With DFT-PBEsol, we obtain for tetragonal MoCoGa (No. 107) (remark: without LO-TO splitting) a highest optical phonon frequency at Γ of 256 cm^-1. Calculations on Tl4InI5 (Immm) with PET-OMAD-S (machine-learned potential) (remark: without LO-TO splitting) yield a highest optical phonon frequency at Γ of 80 cm^-1. With rVV10, we obtain for monoclinic ordered SnPtS$_{0.5}$Se$_{3.5}$ (No. 8) (remark: without LO-TO splitting) a highest optical phonon frequency at Γ of 256 cm^-1. With PET-OMat-S (machine-learned potential), we obtain for Zr3IrGa5 (P-62m) (remark: without LO-TO splitting) a highest optical phonon frequency at Γ of 224 cm^-1. With DFT-PBEsol, we obtain for hexagonal Ca$_3$Bi$_2$Sb (No. 193) (remark: without LO-TO splitting) a highest optical phonon frequency at Γ of 179 cm^-1. Calculations on ZrTiNbN3 (I4mm) with DFT-PBEsol (remark: without LO-TO splitting) yield a highest optical phonon frequency at Γ of 609 cm^-1. Calculations on trigonal TiPd$_7$Cu$_4$ (No. 164) with MACE-MPA-0 (machine-learned potential) (remark: without LO-TO splitting) yield a highest optical phonon frequency at Γ of 234 cm^-1. With DFT-PBEsol, we obtain for hexagonal Hf$_2$N$_2$Se (No. 194) (remark: without LO-TO splitting) a highest optical phonon frequency at Γ of 624 cm^-1. Calculations on orthorhombic La$_2$AuCu (No. 31) with SevenNet-l3i5 (machine-learned potential) (remark: without LO-TO splitting) yield a highest optical phonon frequency at Γ of 110 cm^-1. Calculations on hexagonal Sc$_2$FeCo$_3$ (No. 194) with DFT (r2SCAN) (remark: doubtful; without LO-TO splitting) yield a highest optical phonon frequency at Γ of 302 cm^-1. With PET-OMAD-S (machine-learned potential), we obtain for rhombohedral La$_2$PtSe (No. 166) (remark: without LO-TO splitting) a highest optical phonon frequency at Γ of 142 cm^-1. Calculations on CaZrIr2Al (I-4m2) with MACE-MPA-0 (machine-learned potential) (remark: without LO-TO splitting) yield a highest optical phonon frequency at Γ of 293 cm^-1. With EAM (force field), we obtain for tetragonal MgPt$_5$Al$_2$ (No. 139) (remark: doubtful: it relaxed to a cell whose proportions differ from the given one's by over 8%; without LO-TO splitting) a highest optical phonon frequency at Γ of 381 cm^-1. With MACE-MPA-0 (machine-learned potential), we obtain for tetragonal WCo$_2$Al (No. 123) (remark: without LO-TO splitting) a highest optical phonon frequency at Γ of 319 cm^-1. With MACE-MPA-0 (machine-learned potential), we obtain for tetragonal Cu$_2$NiAsS$_4$ (No. 121) (remark: without LO-TO splitting) a highest optical phonon frequency at Γ of 282 cm^-1. With DFT-PBEsol, we obtain for monoclinic YScIn$_2$N$_4$ (No. 11) (remark: without LO-TO splitting) a highest optical phonon frequency at Γ of 594 cm^-1.